| formula | symmetry | system | method | remark | result |
|---|---|---|---|---|---|
| extra O atom at an interstitial site near the amorphous Al2O3/amorphous In3GaZn2O8 interface | - | 0.3 Å deep in a-Al2O3 from interface 1, 3 Al bonded in charge state 0, 3 Al + 1 In bonded in charge state -2 | TASK | one site in one model; the defect moves or rebonds away from this site; its depth differs with its charge; the same calculation in HSE06 missed its lab check | effective correlation energy U (negative for negative-U behavior), charge state -1 -0.37 eV |
| amorphous-phase Ga2O3 | - | O atom (neighbours Ga at 1.84 Å (which has 4 O), Ga at 1.87 Å (4 O), Ga at 1.94 Å (4 O)), defect-free, melt-quenched sample 7, broadened by 1 eV, energy scale aligned to the experimental peak of ZnO | LAK with a full core hole on r²SCAN geometries | not checked against measurements; a learned potential made the glass | absolute height of the 1st of 2 peaks in the oxygen K-edge absorption spectrum 1.47 Mb; O K-edge XAS intensity at the top of peak 2 of 2 (as a cross section) 0.43 Mb |
| gas-phase dissociation Si(OMe)3(dmae) → Si(OMe)3 + dmae | - | dmae: 2-dimethylaminoethoxo | r²SCAN-D4//ωB97X-D3(BJ) | not checked against measurements | ΔE_diss(0 K) 4.78 eV |
| Pd in place of one Rh atom 3.7 Å below the Rh(100) surface | - | - | r²SCAN+rVV10 on rescaled rev-vdW-DF2 geometries | the same calculation in rev-vdW-DF2 missed its lab check on pure metals | substitution energy of Pd for Rh relative to bulk Pd and bulk Rh 0.29 eV |
| reaction Si2Cl6* → 2 SiCl3* on Ni-terminated δ-Ni2Si(100) (axes b < a < c) precovered with 13.4 Si per nm² | - | 1.05 nm² surface supercell | rev-vdW-DF2 | this method missed its lab check on clean surfaces' barriers; a lower path, on which other bonds change too, may exist; only an estimate, as no saddle converged | barrier height from the adsorbed reactant to the transition state 0.73 eV; transition-state energy referenced to the vapour-phase reactant 0.13 eV |
| amorphous oxide of Ga and Zn in the atomic ratio 1:2 | - | O atom (bonded to 4 Zn; 3.37 Å from the defect) at an O vacancy with one H 3.9 Å away (charge -1; as H on metal; the missing O was bonded to 4 Zn; the metals nearest to the vacant site are Zn at 1.6 Å, Zn at 1.8 Å, Zn at 1.9 Å, Zn at 2.1 Å and Zn at 2.9 Å) | LAK on r²SCAN geometries | such values missed their lab check; a learned potential made the glass; it may ionize in a larger cell; metals trap two of the electrons, and in HSE06 such forms are almost never as stable as charge +1 | nuclear quadrupole coupling constant C_Q of ¹⁷O -2.44 MHz |
| hexagonal Al3Ir | P6_3/mmc | free-standing wire, 0.56 nm across and running along [10-10],, 12 atoms/cell, cell formula Al9Ir3 | DFT (r2SCAN) | - | bond deficit of the ideal cut normalised to the bulk bond count (r_cut = 3.06 Å) 40 %; share of atoms with fewer nearest neighbours than in the bulk (ideal cut) 92 % |
| a 5-atom Nb cluster on bare α-Al2O3(0001) | - | unreacted with the surface | DFT-PBEsol | the same calculation in r2SCAN+rVV10 missed its lab check; the flat form isn't level | energy of the heaped or upright form relative to the flat-lying form 0.07 eV |
| amorphous mixed oxide of indium, gallium and zinc in the atomic proportions 1:3:2 | - | H atom (of a hydroxyl; nearest O at 0.971 and 2.17 Å; its O has Zn at 2.01 Å (which has 4 O), In at 2.21 Å (5 O), Zn at 2.23 Å (4 O)) at interstitial H (charge +1; as a hydroxyl; nearest metals Zn at 2.4 Å, In at 2.5 Å, Zn at 2.6 Å, Ga at 2.8 Å and Zn at 3.5 Å) | LAK on r²SCAN geometries | such values missed their lab check, which had only other elements; a learned potential made the glass | ²H QCC (C_Q) 0.283 MHz; asymmetry parameter η of the electric field gradient tensor 0.00 |
| W(NtBu)2(NMe2)2 adsorbed on bare TiN(111), ending in Ti | - | intact molecule, surface coverage 0.68 nm^-2 | r²SCAN+rVV10 | this method missed its lab check; partly dissociated, with a bond stretched by over 18%; may include a change of the slab's magnetic state; the slab's magnetism is unchecked; the slab's magnetism is probably much exaggerated; at best metastable, as a reacted form is lower in r2SCAN+rVV10 | ΔE_ads (negative means binding) -4.78 eV |
| tetragonal ditungsten nitride | I4_1/amd | free-standing wire, 0.8 nm across and running along [100],, 18 atoms per unit cell, composition W12N6, T = 300 K, transport along the wire axis | RPBE on rescaled r²SCAN geometries | not checked against measurements; partly reconstructed from the ideal cut | ballistic conductance 5.25 G₀; specific ballistic conductance G_b/A 0.789 ×10¹⁵ S/m²; ballistic G/A as a fraction of the bulk value 0.894; conductivity normalised by its bulk value at the same constant τ 0.571 |
| amorphous In-Ga-Zn oxide (In:Ga:Zn = 2:1:2) | - | O atom (bonded to 1 In, 1 Ga and 2 Zn; to 1 In and 2 Zn without the defect; 3.92 Å from the defect) at an O vacancy holding one H (charge -1; as H on metal; the missing O was bonded to 1 Ga and 3 Zn; nearest metals Zn at 1.7 Å, Ga at 2.1 Å, Zn at 2.5 Å, Zn at 2.8 Å and In at 2.8 Å) | LAK on r²SCAN geometries | such values missed their lab check; a learned potential made the glass; it may ionize in a larger cell; metals trap two of the electrons, and in HSE06 such forms are almost never as stable as charge +1 | nuclear quadrupole coupling constant C_Q of ¹⁷O 1.59 MHz |
| rutile titanium dioxide | P4_2/mnm | iron-for-titanium substitution (Fe_Ti), charge -1, spin 5/2, about D2h symmetry, nucleus: Ti with 6 O at 1.92 to 2.00 Å, 2.96 Å from the atom with the most spin, mean of 2 alike | hybrid DFT (HSE06) | hardly checked against measurements for such a metal | ⁴⁷Ti Fermi contact term a_iso -0.50 MHz; dipolar hyperfine constant T for ⁴⁷Ti (A∥ = a_iso + 2T) -0.17 MHz |
| AlSb | F-43m | Nb on Al's site | DD-RSH-CAM | spin-orbit coupling matters here, and is left out; less sure for a partly filled d or f shell; a charge may not be stable | (0/1+) donor level above the valence band 0.04 eV; (0/1+) donor level below the conduction band 1.75 eV; (2−/1−) double acceptor level above the valence band 1.71 eV; (2−/1−) double acceptor level below the conduction band 0.08 eV |
| SiHCl3 adsorbed on the Si-terminated (111) face of C54-type TiSi2 after preadsorption of 10.3 Cl atoms per nm² | - | 1.36 nm² surface supercell | r²SCAN+rVV10//rev-vdW-DF2 | the same calculation in rev-vdW-DF2 missed its lab check on clean surfaces; the surface itself rearranges; the layer rearranges into a lower form than its reference; the layer has a lower arrangement that the search missed; may include a further rebuilding of the surface | binding energy to the surface (negative if bound) -0.41 eV |
| cubic ordered Ga0.75Al0.25P | P-43m | yttrium-for-aluminum substitution (Y_Al), ordered alloy, elemental reference states for all atomic chemical potentials | rev-vdW-DF2 with HSE06 band edges | not checked against measurements | energy of defect formation with the Fermi level at the gap centre 0.55 eV; preferred defect charge q with the electron chemical potential at mid-gap 0.00 e |
| orthorhombic nickel monosilicide | Pnma | N–N complex, with each N sitting off-centre in its own Ni vacancy,, MnP type structure, 96-site supercell, 5.44 Å apart, on lattice sites 4.08 Å apart, sharing no host neighbours, each N beside 3 Si and 1 Ni | PBEsol on rescaled r²SCAN geometries | not checked against measurements; may include binding to the vacancy beside N; the interaction reaches far, so further shells and periodic images may matter | E_b (positive if bound) 0.137 eV |
| m-hafnium oxide | - | tin-zirconium pair (Sn_Hf–Zr_Hf), charge -1, spin 1/2, about C1 symmetry, nucleus: O with 2 Hf at 2.01 to 2.10 Å and 1 Sn at 2.07 Å, 2.07 Å from the atom with the most spin | hybrid DFT (HSE06) | this charge is never the stable one | site-projected net spin of p character (PAW sphere) 0.046 electrons |
| amorphous oxide of In and Ga in the atomic ratio 2:1 | - | O atom (bonded to 2 In and 1 Ga; 3.71 Å from the defect) at interstitial H (charge +1; as a hydroxyl; nearest metals In at 2.6 Å, Ga at 2.6 Å, In at 2.7 Å, In at 2.8 Å and In at 3.5 Å) | DFT (r2SCAN) | such values missed their lab check; a learned potential made the glass | nuclear quadrupole coupling constant C_Q of ¹⁷O 5.79 MHz; asymmetry parameter η of the electric field gradient tensor 0.47 |
| A-lanthanum oxide | - | manganese interstitial (Mn_i) | DFT (r2SCAN) | this charge state isn't settled | nearest-neighbour distance d_NN of Mn (neighbour: O), charge -4 1.91 angstrom; nearest-neighbour distance d_NN of Mn (neighbour: O), charge -5 2.00 angstrom |
| amorphous Ga-Zn oxide (Ga:Zn = 2:1) | - | O atom (bonded to 2 Ga and 2 Zn; 3.28 Å from the defect) at interstitial H (charge -1; as H on metal; nearest metals Zn at 1.6 Å, Ga at 1.9 Å, Ga at 2.9 Å, Ga at 2.9 Å and Ga at 3.0 Å) | DFT (r2SCAN) | such values missed their lab check; a learned potential made the glass; usually not the lowest form at this charge | nuclear quadrupole coupling constant C_Q of ¹⁷O 1.88 MHz; asymmetry parameter η of the electric field gradient tensor 0.79 |
| SiF3OH···H2O precursor complex on the gas-phase protolysis pathway to SiF2(OH)2 + HF | - | calculated as a singlet | ωB97X-D3(BJ) | - | molar entropy at 298 K and 1 bar referenced to the isolated reactants -109.2 J/(mol K); Hirshfeld fragment charge (first reactant) -0.13 e |
| zinc-blende InP | F-43m | In on P's site, charge +3, spin 1/2, about Cs symmetry, nucleus: In with 4 P at 2.54 to 2.61 Å, 5.8 Å from the atom with the most spin, mean of 2 alike | PBEsol on HSE06 geometries | this charge is never the stable one; the isotropic part lacks core polarization | indium-115 isotropic HFC constant 69.2 MHz; axial component of the ¹¹⁵In hyperfine tensor, (A∥ − a_iso)/2 8.68 MHz |
| α-cristobalite SiO2(101) with 4.9 single silanols per nm² | - | C atom (in C13H17O4Zr; bonded to H, O and 2 C; one of 2 alike) of the adsorbed product of the step O-Zr(MeCp)2(OMe)* + O3 → O-Zr(MeCp)(OMe)(MeCpO3)* (earlier: Zr(MeCp)2Me(OMe) binds at O-H and loses Me as CH4), coverage 0.61 per nm² | r²SCAN+rVV10 | the product may have lower forms | length of the C–H bond 1.09 angstrom; length of the C–O bond 1.44 angstrom; shortest C-C bond distance 1.50 angstrom; d_max(C–C) 1.56 angstrom; z − z(top heavy atom of the adsorbate-free surface) 1.8 angstrom |